Calculated properties

Compound, Space group, System, Theory, Remark, Result
a-In–Ga–Zn–O with cation ratio In:Ga:Zn = 3:1:2, -, "O atom (bonded to 2 In and 1 Ga; 3.38 Å from the defect) at interstitial H (charge -1; as a hydroxyl; nearest metals Zn at 2.5 Å, Ga at 2.9 Å, In at 2.9 Å, Ga at 2.9 Å and In at 3.0 Å)", HSE06 on r2SCAN geometries, "such values missed their lab check; a learned potential made the glass; it may ionize in a larger cell; metals trap two of the electrons, and in HSE06 such forms are almost never as stable as charge +1", oxygen-17 quadrupolar coupling C_Q 6.04 MHz
aqueous cleavage of the Si-N bond of SiF3-N(SiH3)2 (a cluster model of silicon nitride) by water (helped by NH4⁺), -, "3 further explicit waters, etchant at 1 mol/L, associative path", ωB97M-V/C-PCM//B3LYP-D4, "this method missed its lab check; in ωB97M-V/SMD it lies below a neighboring minimum, so is no barrier from that side", "ΔG of TS2 vs. separated reactants (H transfer, 25 °C) 28.3 kJ mol⁻¹"
single gas-phase pair of neutral C and N atoms, -, "lowest electronic state found, relative to the separate atoms", scalar-relativistic MP2, not checked against measurements, E_int at R = 0.6 Å 67.76 eV; E_int at R = 0.7 Å 30.32 eV; E_int at R = 0.8 Å 9.950 eV; E_int at R = 0.9 Å -0.559 eV; E_int at R = 1 Å -5.504 eV
silver orthoborate (Ag₃BO₃), "R32, no. 155", r2SCAN structure, r2SCAN + Boltzmann transport with a constant mean free path, "this method missed its lab check; the lattice has imaginary phonons at 295 K in one or more functionals; a component's sign depends on the scattering that is assumed; the bands' parts of the mean Hall coefficient nearly cancel, so unequal scattering could change even its sign", "295 K ordinary Hall coeff. (low field, B along a, − for electrons, + for holes) 15.8 ×10⁻¹⁰ m³/C; normal Hall coefficient at 295 K in a weak magnetic field parallel to c (negative for n-type conduction) -75.2 ×10⁻¹⁰ m³/C; directionally averaged low-field Hall coefficient R0 at T = 295 K -14.6 ×10⁻¹⁰ m³/C"
SiH₃CH₃ + HCl → SiH₃Cl + CH₄ (gas-phase protonolysis), -, -, ωB97X-D3(BJ), -, entropy of the singlet transition state relative to the separated reactants at 298 K and 1 bar -136.0 J/(mol K); change in zero-point energy on going from the free reactants to the singlet transition state 6.6 kJ mol⁻¹
H⁺ release from aqueous [Sb(OH)₂(H₂O)₂]⁺ with elimination of H₂O to form dissolved [Sb(OH)₃], -, -, ωB97M-V/SMD//B3LYP-D4 with no outer waters and a literature proton hydration energy, this method missed its lab check; the method's mean absolute error on like measurements is 4.1 log units, pKa (25 °C) -4.8; ΔrG° at 25 °C -27.6 kJ mol⁻¹
gaseous SiMe3(Me-amd), -, "name: (N,N'-dimethylacetamidinato)trimethylsilane", ωB97M-V//ωB97X-D3(BJ), -, energy of the optimised cation relative to the vertically ionised molecule -0.34 eV
the gas-phase dissociative ionization e⁻ + GaMe(nBu) → Ga(nBu) + CH3⁺ + 2 e⁻, -, -, CCSD(T)//ωB97X-D3(BJ), not checked against measurements, thermodynamic threshold (T = 0 K) 11.23 eV
decomposition of SiH₂Cl₂* to SiH₂Cl* + Cl* on the Co/Si termination of CoSi(100) in the presence of preadsorbed cobalt (20.5 atoms/nm²), -, 1.17 nm² cell, RPBE//rev-vdW-DF2, the saddle is mainly another motion than the bond's breaking; further bonds break past the saddle, transition-state energy relative to the gas-phase reactant 0.37 eV
CuO(acac)(ad) → Cu(acac)(ad) + O(ad) on copper (111), -, acac: acetylacetonate, RPBE//rev-vdW-DF2, the saddle has no imaginary mode on a rigid slab, activation energy from the adsorbed reactant 0.12 eV
bare ruthenium(0001), -, "RuO4 adsorbed on a full inhibitor layer of trichloro(propyl)silane (bound by Si(nPr)Cl3 → SiC3H7Cl* + 2 Cl*; 1.3 per nm²), less one molecule per cell,, 1.57 nm² cell", optB88-vdW//r2SCAN+rVV10, not checked against measurements, "adsorption energy of the intact molecule, negative when bound -4.24 eV"
gas-phase dissociation CoMe(CO)2 → CoMe(CO) + CO, -, -, r2SCAN-D4//ωB97X-D3(BJ), not checked against measurements, D_0 1.22 eV
substitutional H on an O site in amorphous indium gallium oxide (In/Ga = 1/2), -, mean over sites, HSE06 (relaxed in HSE06), "a learned potential made the glass; not checked against measurements; leaves out levels buried in the valence band, so may be too shallow; some of its traps are shallow in r2SCAN, and may ionise in a larger cell", "occupied Kohn–Sham defect level relative to the CBM, q = -1 -1.23 eV"
amorphous Si2N2O, -, "reaction Si-O + HBr → Si-Br + H-O of one molecule with one Si-O bond, at one 1.6 Å bond picked as typical, with the attacked Si bonded to 3 O and 1 N, and the leaving O to 2 Si at an angle of 145° to the bond", PBE0-D3(BJ) on r2SCAN+rVV10 geometries, the same calculation in r2SCAN+rVV10 missed its lab check on reaction energies; a learned potential made the glass; other bonds change too; the attacked bond doesn't fully break, ΔEr with respect to the isolated gas molecule and the empty glass host (exothermic if < 0) 1.95 eV
"InGaZnO₄ (amorphous, low density, 5.24 g/cm³)", -, "In atom (neighbours O at 1.98, 2.05, 2.11 and 2.20 Å; nearest metal Zn at 3.26 Å; 2.74 Å from the defect) at interstitial H (charge 0; as H on metal; nearest metals Zn at 1.8 Å, In at 2.7 Å, In at 3.0 Å, Zn at 3.4 Å and Zn at 3.5 Å)", r²SCAN, a learned potential made the glass; this form is never the stable one in HSE06, s-projected atomic spin population (PAW sphere) -0.003 electrons; p spin population ρp inside the atom's PAW sphere -0.003 electrons; nd↑ − nd↓ in the atom's PAW sphere 0.000 electrons
Mg at the Σ5 (001) twist grain boundary in bcc Mo, -, one solute atom per 0.99 nm², GGA-PBEsol, the same calculation in r2SCAN missed its lab check, "minimum segregation energy over all sites, relative to a substitutional site in bulk Mo (negative if bound) -0.26 eV"